Simulation summary

Formula; Space group; Case; Method; Remark; Result
Cu3Au-type PtNi₃(111) surface; -; 6.3 Å film; DFT-LDA; doubtful: it includes the strain energy of another functional's geometry; γ_surf 2.33 J/m²
ordered Mo₀.₅W₀.₅Te₂; -; nanosheet; rSCAN; doubtful: it includes the strain energy of another functional's geometry; enthalpy of mixing from the two-dimensional end members MoTe₂ and WTe₂ of the same structure type -0.805 meV per atom
NiAs-type MgTe(101̄0) surface; -; 14.7 Å film; DFT (PBE); -; "mean NN distance 2.946 Å; film thickness measured between the outermost atomic centers 13.55 Å; minimum interatomic distance 2.908 Å"
BaTe; -; slab model of the (110) surface, about 10 Å thick, with Pb for the outermost Ba; PW91; -; electron affinity 4.46 eV
Ge2SSe; Pm; sheet, 2 layers; rev-vdW-DF2; -; hole eff. mass (directional harmonic avg.) 0.321 m₀
InGaAlN3; P3m1; -; HSE06@PBE; -; "computed maximum gap around the Fermi energy 1.905 eV; computed energy gap between occupied and unoccupied states 1.905 eV"
L10 NiFe(110) surface; No. 123; 8.9 Å film; DFT (PBEsol); -; highest spin magnetic moment among all atomic sites 2.957 Bohr magnetons
ordered In₀.₈Al₀.₂Sb(112̄0) surface; No. 160; 9.1 Å film; vdW-DF2; -; electron affinity 3.87 eV
Li2SnGeN2O2; Pc; -; DFT (PBE); doubtful: it includes the strain energy of another functional's geometry; formation energy -1.03 eV atom⁻¹
NbWS₄; No. 51; neutral S antisite on the W site, 24-atom cell; PBE+D3(BJ); doubtful: the average over energy may be far from the value at the Fermi level itself, and can even change the other way; density of states N(E) averaged over approximately EF ± 0.4 eV 0.367 states/eV per atom
zinc-blende SnC(110) surface; No. 216; 3.6 Å film, hydrogen-capped; HSE06@PBE; -; electron affinity 1.76 eV
berndtite (SnS₂); No. 164; nanosheet, 1 layer; rVV10; -; cleavage energy Ecl 0.34 J/m²